In-Ga-Zn oxide (amorphous, 1:1:2 metal atomic ratio), In atom (neighbours O at 2.10, 2.16, 2.18, 2.19, 2.20 and 2.34 Å; nearest metal Zn at 3.11 Å; 3.91 Å from the defect) at interstitial H (charge 0; as H on metal; nearest metals Zn at 1.7 Å, In at 1.8 Å, Zn at 2.7 Å, Ga at 3.3 Å and In at 3.4 Å)
functional: HSE06 on r²SCAN geometries
remark: a learned potential made the glass; the structure isn't a minimum in HSE06; this method's Ga and In couplings were 30 to 70% too small in two measured radicals; the isotropic part lacks core polarization; this form is never the stable one in HSE06
¹¹⁵In isotropic hyperfine coupling constant: -153 MHz
¹¹⁵In hyperfine interaction along the principal axis of weakest coupling: -149 MHz
¹¹⁵In hyperfine interaction along the principal axis of second-strongest coupling: -153 MHz
largest-magnitude principal value of the ¹¹⁵In hyperfine tensor: -158 MHz

a-In-Ga-O (cation ratio In:Ga = 2:1), In atom (neighbours O at 2.08, 2.11, 2.14, 2.29 and 2.31 Å; nearest metal In at 3.06 Å; 2.13 Å from the defect) at an O vacancy (charge +1; the missing O was bonded to 4 In; nearest metals In at 1.9 Å, In at 2.1 Å, In at 2.3 Å, In at 2.5 Å and Ga at 3.4 Å)
functional: HSE06 on r²SCAN geometries
remark: not checked against measurements; a learned potential made the glass; it may ionize in a larger cell; this method's Ga and In couplings were 30 to 70% too small in two measured radicals; the isotropic part lacks core polarization; this form is never the stable one in HSE06
¹¹⁵In isotropic hyperfine coupling constant: 1012 MHz
¹¹⁵In hyperfine interaction along the principal axis of weakest coupling: 975 MHz
¹¹⁵In hyperfine interaction along the principal axis of second-strongest coupling: 977 MHz
largest-magnitude principal value of the ¹¹⁵In hyperfine tensor: 1082 MHz

amorphous In-Ga-Zn oxide (In:Ga:Zn = 1:3:2), In atom (neighbours O at 2.11, 2.18, 2.18, 2.22, 2.23 and 2.26 Å; nearest metal Ga at 3.06 Å; 4.13 Å from the defect) at interstitial H (charge 0; as H on metal; nearest metals Zn at 1.7 Å, Zn at 1.9 Å, Zn at 2.7 Å, In at 2.8 Å and Zn at 2.8 Å)
functional: LAK on r²SCAN geometries
remark: a learned potential made the glass; the isotropic part lacks core polarization; this form is never the stable one in HSE06
¹¹⁵In isotropic hyperfine coupling constant: -20.0 MHz
¹¹⁵In hyperfine interaction along the principal axis of weakest coupling: -18.7 MHz
¹¹⁵In hyperfine interaction along the principal axis of second-strongest coupling: -20.5 MHz
largest-magnitude principal value of the ¹¹⁵In hyperfine tensor: -20.7 MHz

a-In-Zn-O (cation ratio In:Zn = 1:2), In atom (neighbours O at 2.03, 2.13, 2.17, 2.22 and 2.35 Å; nearest metal Zn at 2.85 Å; 4.92 Å from the defect) at an O vacancy (charge +1; the missing O was bonded to 2 In and 2 Zn; nearest metals In at 2.0 Å, Zn at 2.1 Å, In at 2.2 Å, Zn at 2.9 Å and Zn at 3.5 Å)
functional: r2SCAN meta-GGA
remark: not checked against measurements; a learned potential made the glass; it may ionize in a larger cell; this method's Ga and In couplings were 30 to 70% too small in two measured radicals; the isotropic part lacks core polarization; this form is never the stable one in HSE06
¹¹⁵In isotropic hyperfine coupling constant: 114 MHz
¹¹⁵In hyperfine interaction along the principal axis of weakest coupling: 112 MHz
¹¹⁵In hyperfine interaction along the principal axis of second-strongest coupling: 112 MHz
largest-magnitude principal value of the ¹¹⁵In hyperfine tensor: 117 MHz